Fe6 Ge1 Mn1 [P-6m2]
functional: hybrid DFT (HSE06)
remark: doubtful: it includes the strain energy of another functional's geometry
heat of formation: 0.06 eV/atom